Simulation summary

Compound; System; Functional; Remark; Result
clean Co(0001) surface; "surface Co atom (bonded to 9 Co, and to N of the adsorbate; 0.1 Å above the adsorbate-free surface's top heavy atom) beside the adsorbed product of the step NH3 → NH2* + H* (NH3 dissociates at a bond to H), adsorbed at an areal density of 1.19/nm²"; RPBE ΔSCF on r2SCAN+rVV10 geometries; "the product may have lower forms; about the mean of a spin-split line"; Co 2p3/2 binding energy shift relative to the substrate peak -0.01 eV
clean CoSi2(111) surface with Si–Co–Si trilayer termination; "surface Co atom (bonded to 7 Si, and to Si of the adsorbate; 0.6 Å below the adsorbate-free surface's top heavy atom) beside reacted SiI4 (split into I2Si (on Co and Si) and 2 × I (on Co and Si)), adsorbed at an areal density of 0.91/nm²"; RPBE ΔSCF on r2SCAN+rVV10 geometries; "its lab check passed, but had no case like this; other products may be lower"; Co 2p3/2 binding energy shift relative to the substrate peak 0.10 eV
bare amorphous InGaZnO4; "Co atom (bonded to 5 C and Co; one of 2 alike) of intact adsorbed dicobalt hexacarbonyl tert-butylacetylene, coverage 0.86 per nm²"; HSE06 ΔSCF on r2SCAN+rVV10 geometries; "not checked against measurements; one small patch, and a learned potential made the glass; less sure for a transition metal in a compound"; core-level Co 2p3/2 binding-energy shift (relative to Co bonded to 5 C and Co in gaseous CCTBA) -0.03 eV
OH-terminated m-HfO2(-111) (terminal OH: 2.3 nm⁻², bridging OH: 2.3 nm⁻²); Co atom (bonded to N and 3 C) of intact adsorbed Co(CO)3(NO), adsorbed at an areal density of 0.76/nm²; PBEsol ΔSCF on r2SCAN+rVV10 geometries; "not checked against measurements; a bond of the surface opens; less sure for a transition metal in a compound"; ΔE_b(Co 2p3/2) relative to the Co site with bonds to N and 3 C in an isolated Co(CO)3(NO) molecule -1.82 eV
bare TiN(100); "Co atom (in C11H10Co2O5; bonded to 5 C and Co) of the adsorbed product of the step CCTBA → CO* + C11H10Co2O5* (CCTBA dissociates at its Co-C bond), coverage 0.86 per nm²"; PBEsol ΔSCF on r2SCAN+rVV10 geometries; "not checked against measurements; the product may have lower forms; a charge-transfer final state, so the main line may lie higher; less sure for a transition metal in a compound"; core-level Co 2p3/2 binding-energy shift (relative to Co bonded to 5 C and Co in gaseous CCTBA, after adding the adsorbate-free surface's work function) -3.85 eV
α-cristobalite SiO2 (101) with silanol number α_OH = 4.9 nm⁻² (single silanols); "Co atom (in CoHO2; bonded to O, and to 2 O of the surface) of the adsorbed product of the step O-Co(C5H5)* + H2O2 → O-Co(OOH)* + CpH (earlier: CoCp2 binds at O-H and loses Cp as CpH), adsorbed at an areal density of 0.61/nm²"; HSE06 ΔSCF on r2SCAN+rVV10 geometries; "not checked against measurements; the product may have lower forms; less sure, as electrons probably drifted into a level that the hole pulls down; about the mean of a spin-split line; functionals disagree widely; less sure for a transition metal in a compound"; Co 2p3/2 chemical shift referenced to Co bonded to 7 C in gaseous cyclopentadienylcobalt dicarbonyl 1.54 eV